Simulation summary

- NbMoAs2 (P21/m): r²SCAN modulus of elasticity in shear 82 GPa, elastic modulus 211 GPa